Calculated properties

P2 Rb1 Sn2 (#166); rev-vdW-DF2; mean atomic volume 27 A^3/atom
cesium telluride (#194); r2SCAN+rVV10; mean atomic volume 56 A^3/atom
chalcopyrite magnesium silicon nitride; HSE06; mean atomic volume 11 A^3/atom
Ti2VMoTe5 (P21/m); r2SCAN+rVV10; mean atomic volume 24 A^3/atom